First-principles data

A neutral sulfur monovacancy (site 1 of 4) in rhombohedral NbWS₄ (space group R3m, no. 160) (24-atom cell) was studied in GFN1-xTB (tight binding), where its density of states within about 0.4 eV of the Fermi level equals 0.545 states/eV per atom.

Within AM05, orthorhombic TaTi₃Zn₂Si₂ (space group Fmm2, no. 42) is found to have a density of states within about 0.4 eV of the Fermi level of 0.649 states/eV per atom and an energy of mixing from Ti2ZnSi and Ta2ZnSi in the Pmmm structure of -10.02 meV/atom.

Within PBE+D3(BJ), bismuth-site antimony (site 6 of 8) in trigonal Bi₈TeSe₃ (space group P3m1, no. 156) (1 in 32) is found to have a density of states within about 0.4 eV of the Fermi level of 0.437 states/eV per atom.

Arsenic-site antimony in CeMg2Si2-type BaPd₂As₂ (12.5% Sb) was studied in r2SCAN, where its density of states within about 0.4 eV of the Fermi level equals 0.490 states/eV per atom.

A neutral Se vacancy (next to 1 Mo and 2 W) in NbW2MoSe8 (space group Pmm2) (24-atom cell) was studied in rev-vdW-DF2, where its density of states within about 0.4 eV of the Fermi level equals 0.382 states/eV per atom.

TaW3Si8 (space group Fmmm) was studied in PBE, where its density of states within about 0.4 eV of the Fermi level equals 0.231 states/eV per atom.

Within LDA, carbon-site phosphorus (next to 3 Nb and 1 Si) in hexagonal NbSiC₂ (space group P6₃mc, no. 186) (1 in 16) is found to have a density of states within about 0.4 eV of the Fermi level of 0.401 states/eV per atom.

Within PBEsol, orthorhombic Hf₂Ni₈AsP₃ (space group Amm2, no. 38) is found to have a density of states within about 0.4 eV of the Fermi level of 0.672 states/eV per atom and an energy of mixing from HfNi4As2 and HfNi4P2 in the P42/mnm structure of 2.501 meV/atom.

hexagonal WVS₄ (space group P6̄m2, no. 187) was studied in TPSS, where its density of states within about 0.4 eV of the Fermi level equals 0.206 states/eV per atom, its spin polarisation near the Fermi level equals -31.91 % and its largest spin moment on one atom equals 0.782 μB.

A neutral Ge vacancy (site 1 of 3) in Ge5C (space group I-4m2) (30-atom cell) was studied in GFN1-xTB (tight binding), where its density of states within about 0.4 eV of the Fermi level equals 0.264 states/eV per atom.

Lanthanum-site lutetium in tetragonal LaBC (space group I4mm, no. 107) (1 in 8) was studied in rev-vdW-DF2, where its density of states within about 0.4 eV of the Fermi level equals 0.282 states/eV per atom.

Within r²SCAN+rVV10, neutral antisite selenium on the platinum sublattice (site 1 of 3) in trigonal Pt₂Se₃Te (space group P3̄m1, no. 164) (36-atom cell) is found to have a density of states within about 0.4 eV of the Fermi level of 0.291 states/eV per atom.

monoclinic Ta₃Nb₂C₅ (space group C2/m, no. 12) was studied in revTPSS, where its density of states within about 0.4 eV of the Fermi level equals 0.336 states/eV per atom.

rhombohedral Li₆AgZn (space group R3̄m, no. 166) was studied in r²SCAN+SOC, where its density of states within about 0.4 eV of the Fermi level equals 0.389 states/eV per atom.

Within PW91, Ga4PbSi (space group R3m) is found to have a density of states within about 0.4 eV of the Fermi level of 0.425 states/eV per atom.

Nickel-site platinum (next to 4 Ga and 8 Ni) in tetragonal Ni₆GaSi (space group P4/mmm, no. 123) (1 in 24) was studied in PBEsol (remark: doubtful), where its density of states within about 0.4 eV of the Fermi level equals 0.718 states/eV per atom, its spin polarisation near the Fermi level equals -16.05 % and its net spin moment of the cell equals 2.629 μB.